First-principles data

According to rev-vdW-DF2, MoH2* + H* → MoH* + H2* over the Mo/Si-terminated (110) face of tetragonal MoSi2 (remark: the saddle has no imaginary mode on a rigid slab) has a stretched Mo-H bond length in the TS geometry (bond breaking) of 2.30 Å, a H–H distance at the transition state (forming bond) of 1.02 Å, a transition-state net Bader charge of the adsorbate of -0.58 e and a change in forward activation energy on including zero-point energy of -0.02 eV.